Computed values

Formula	Space group	Method	Cell volume per atom [Å³ per atom]
monoclinic Gd2ZrO5	C2/c	hybrid DFT (HSE06)	14.0